Mg on Hf's site near the interface of monoclinic HfO2(001) on amorphous SiO2, distance from interface 2 into m-HfO₂: 1.2 Å, site bonded to 7 oxygen atoms by HISS (remark: one site in one model; a metastable level in HSE06; involves a charge at which the stack's own anions bond to each other; the same calculation in HSE06 missed its lab check) => transition level above valence band of monoclinic HfO2 (+2/+1) 2.06 eV, transition level above valence band of monoclinic HfO2 (+1/0) 1.78 eV
amorphous In-Ga oxide (In:Ga = 1:1), hydroxyl's O at an O vacancy holding two H (charge +2) by LAK on r2SCAN geometries (remark: such values missed their lab check; a learned potential made the glass; some sites aren't minima in HSE06) => size of the quadrupole coupling C_Q of ¹⁷O (mean over 8 sites) 6.19 MHz, size of the quadrupole coupling C_Q of ¹⁷O (lowest of 8 sites) 5.42 MHz, size of the quadrupole coupling C_Q of ¹⁷O (highest of 8 sites) 7.56 MHz, scatter (1σ) of the size of the quadrupole coupling C_Q of ¹⁷O (over 8 sites) 0.79 MHz
Si adatom on Hf(0001) by PBEsol => distance to the nearest Hf atom (at the easiest hop's saddle) 2.56 Å, height above the clean surface's outermost atom (at the easiest hop's saddle) 1.73 Å, magnitude of its Hirshfeld spin moment (at the easiest hop's saddle) 0.00 μB
GaN, Beᵢ-Fe(Ga) pair, charge 0, Cs symmetry, local vibrational mode: the 2nd highest of 4 found about its light atoms by r2SCAN (remark: may lie within the host's longitudinal optical band) => share of the mode's kinetic energy (on the defect's Be) 0.43, share of the mode's kinetic energy (on an N 1.62 Å from the defect's Be) 0.20, share of the mode's kinetic energy (on an N 1.60 Å from the defect's Be) 0.14, angle of the motion from the c axis (for the defect's Be) 61 degrees